At the r2SCAN level, Ba2BiRuO6 (P63/mmc, hexagonal) shows a Ru 4d electron count per atom (filled states) of 5.6, an occupied Ru 4d band centre relative to the VBM of -5.36 eV, an O 2p electron count per atom (filled states) of 5.0 and an occupied O 2p band centre relative to the VBM of -3.78 eV.
At the r2SCAN level, La4Ni2Cu5 (P2/m, monoclinic) shows a resistivity × MFP, worst axis of 20.5 ×10⁻¹⁶ Ω m².
At the HSE06 level, Na2UBr6 (P-31m, trigonal) shows a calculated direct band gap of 3.11 eV.
At the r2SCAN level, CaRh2GaGe (P4/nmm) shows a 400–700 nm absorption cross section per volume of a sphere in water in the small-particle limit of 21 μm²/μm³ and a 700–1350 nm absorption cross section per volume of a sphere in water in the small-particle limit of 4.9 μm²/μm³.